Calculated properties

| Formula | System | Method | WF [eV] |
|---|---|---|---|
| Au₃Cu | (0001)-oriented slab, ~12 Å thick ({0001} of the parent hexagonal lattice), outermost Au replaced by Ag | hybrid DFT (HSE06) | 4.68 |